SevenNet-0 (machine-learned potential) run on FePt4PdP (space group P4/mmm) finished: shear modulus (Hill average) = 51.12 GPa, Young's modulus (Hill average) = 141.4 GPa, elastic constant C11 = 265.1 GPa, elastic constant C12 = 192.6 GPa, elastic constant C13 = 163.7 GPa, elastic constant C33 = 244.3 GPa
PET-OMat-S (machine-learned potential) run on AsFePd (space group P4/nmm, tetragonal) finished: shear modulus (Hill average) = 18.22 GPa, Young's modulus (Hill average) = 52.53 GPa, elastic constant C11 = 204.6 GPa, elastic constant C12 = 93.12 GPa, elastic constant C13 = 131.7 GPa, elastic constant C33 = 267.9 GPa
GFN1-xTB (tight binding) run on Bi4SnSe4 (space group C2/m) finished: shear modulus (Hill average) = 16.12 GPa, Young's modulus (Hill average) = 38.80 GPa, Poisson's ratio (Hill average) = 0.203, longitudinal speed of sound in a polycrystal = 2.296 km/s, transverse speed of sound in a polycrystal = 1.402 km/s, elastic Debye temperature = 150.8 K
PET-OMat-S (machine-learned potential) run on Hf₃NiPtZr₃ (space group R3, rhombohedral) finished: shear modulus (Hill average) = 25.61 GPa, Young's modulus (Hill average) = 71.63 GPa, elastic constant C11 = 151.2 GPa, elastic constant C12 = 91.46 GPa, elastic constant C13 = 109.7 GPa, elastic constant C33 = 135.2 GPa